Calculated properties

- BaPtSi<sub>3</sub>(100) surface (I4mm, No. 107), film 6.6 angstroms in thickness: PBEsol (remark: doubtful) density of states within about 0.2 eV of the Fermi level 0.505 states/eV per atom
- LaIn<sub>3</sub>(111) surface (Pm-3m, No. 221), film 10.8 angstroms in thickness: revPBE density of states within about 0.2 eV of the Fermi level 0.514 states/eV per atom
- C49 TiSi<sub>2</sub>(001) surface (Cmcm, No. 63), film 7.1 angstroms in thickness: PW91 density of states within about 0.2 eV of the Fermi level 0.458 states/eV per atom
- L12 Cu<sub>3</sub>Pt(111) surface, film 8.6 angstroms in thickness: PW91 density of states within about 0.2 eV of the Fermi level 0.371 states/eV per atom
- RhAuPb<sub>4</sub>(100) surface (I422, No. 97), film 10.4 angstroms in thickness: PBEsol density of states within about 0.2 eV of the Fermi level 0.549 states/eV per atom
- AuCuSn<sub>2</sub>(100) surface (Pnnm, No. 58), film 10.5 angstroms in thickness: PBE+D3(BJ) (remark: doubtful) density of states within about 0.2 eV of the Fermi level 0.417 states/eV per atom
- MnP, thin film exposing the (001) face, ≈9 Å thick, P → As substitution at the outermost P sites: PBE density of states within about 0.2 eV of the Fermi level 0.686 states/eV per atom, spin polarisation near the Fermi level -16.13 %, largest spin moment on one atom 2.413 μB
- TaWMo(010) surface (Fmm2, No. 42), film 9.2 angstroms in thickness: PBE density of states within about 0.2 eV of the Fermi level 0.733 states/eV per atom
- Cu<sub>3</sub>Al(010) surface (P2<sub>1</sub>/m, No. 11), film 4.0 angstroms in thickness: PBEsol (remark: doubtful) density of states within about 0.2 eV of the Fermi level 0.392 states/eV per atom
- CoSi<sub>2</sub>, thin film exposing the (111) face, ≈12 Å thick, Si → Ta substitution at the outermost Si sites: PBE density of states within about 0.2 eV of the Fermi level 0.341 states/eV per atom
- LiHg3 (P63/mmc), (0001) surface, 7.1 Å film: WC density of states within about 0.2 eV of the Fermi level 0.408 states/eV per atom
- IrRh<sub>5</sub>, thin film exposing the (100) face, ~13 Å thick ({111} of the parent cubic lattice), outermost Rh replaced by Cu: r²SCAN (remark: doubtful) density of states within about 0.2 eV of the Fermi level 1.157 states/eV per atom
- LiIr(11-20) surface (P-6m2, No. 187), film 7.9 angstroms in thickness: PBEsol density of states within about 0.2 eV of the Fermi level 0.794 states/eV per atom
- RuNiAl<sub>2</sub>, thin film exposing the (110) face, ≈10 Å thick, Al → Ge substitution at the outermost Al sites: PBE density of states within about 0.2 eV of the Fermi level 0.352 states/eV per atom
- B<sub>4</sub>N<sub>3</sub>P (P3m1, No. 156): r²SCAN density of states within about 0.2 eV of the Fermi level 0.065 states/eV per atom
- VSSe (P3m1): LDA density of states within about 0.2 eV of the Fermi level 0.749 states/eV per atom
- E-phase TiNiSi(010) surface, film 5.5 angstroms in thickness: PBE density of states within about 0.2 eV of the Fermi level 1.258 states/eV per atom
- PdNiSi2 (P21/m), (001) surface, 5.8 Å film: PBE density of states within about 0.2 eV of the Fermi level 0.539 states/eV per atom
- CrNbS<sub>4</sub> (Cm, No. 8), 2D slab, 2 layers thick: PBE+D3(BJ) density of states within about 0.2 eV of the Fermi level 0.423 states/eV per atom, spin polarisation near the Fermi level -52.53 %, largest spin moment on one atom 0.663 μB
- VPtNi (Imm2, No. 44): RPBE density of states within about 0.2 eV of the Fermi level 0.836 states/eV per atom, mean Fermi velocity 3.478 10⁵ m/s
- Ag<sub>2</sub>PdSn(100) surface (Pmmn, No. 59), film 7.0 angstroms in thickness: LDA density of states within about 0.2 eV of the Fermi level 0.407 states/eV per atom
- Hf<sub>3</sub>Sb(0001) surface (P6<sub>3</sub>/mmc, No. 194), film 10.3 angstroms in thickness: PBEsol density of states within about 0.2 eV of the Fermi level 0.756 states/eV per atom
- ThOs<sub>2</sub>Si<sub>2</sub>(100) surface (I4/mmm, No. 139), film 4.2 angstroms in thickness: PBEsol density of states within about 0.2 eV of the Fermi level 0.888 states/eV per atom
- MoRu (Pm-3m, No. 221): PBEsol density of states within about 0.2 eV of the Fermi level 2.016 states/eV per atom, mean Fermi velocity 3.261 10⁵ m/s, spin polarisation near the Fermi level 15.64 %, largest spin moment on one atom 0.314 μB